Simulation summary

Within PBEsol, CaIn$_2$S$_3$O (space group Cm) is found to have a shear modulus (Hill average) of 31.29 GPa, a Young's modulus (Hill average) of 79.61 GPa, a Poisson's ratio (Hill average) of 0.272, a longitudinal speed of sound in a polycrystal of 4.793 km/s and a transverse speed of sound in a polycrystal of 2.683 km/s.
Within PET-OMat-S (machine-learned potential), Cu$_4$SnSb (space group P4/mmm) (remark: doubtful: the cell is unstable against strain in DFT) is found to have a shear modulus (Hill average) of 18.39 GPa, a Young's modulus (Hill average) of 51.71 GPa, an elastic constant C11 of 92.95 GPa, an elastic constant C12 of 86.13 GPa, an elastic constant C13 of 70.10 GPa and an elastic constant C33 of 219.5 GPa.
Mg2AgInSe4 (space group I-42m) was studied in PET-OMAD-S (machine-learned potential), where its shear modulus (Hill average) equals 14.20 GPa, its Young's modulus (Hill average) equals 38.81 GPa, its elastic constant C11 equals 60.94 GPa, its elastic constant C12 equals 43.27 GPa, its elastic constant C13 equals 42.86 GPa and its elastic constant C33 equals 56.50 GPa.
Within MACE-MPA-0 (machine-learned potential), LaScNi2Ga2 (space group P-3m1) is found to have a shear modulus (Hill average) of 32.77 GPa, a Young's modulus (Hill average) of 85.71 GPa, an elastic constant C11 of 144.7 GPa, an elastic constant C12 of 67.03 GPa, an elastic constant C13 of 36.42 GPa and an elastic constant C33 of 113.2 GPa.